First-principles data

1. BaSrO2 (R-3m): r2SCAN+rVV10 change of the mean refractive index with pressure 2.23 10⁻³ per GPa, largest stress-optic coefficient 5.1 per TPa, largest acousto-optic figure of merit for longitudinal sound 1.04 10⁻¹⁵ s³/kg, largest Brillouin figure n⁷p²/ρv 53.0 10⁻⁹ m² s/kg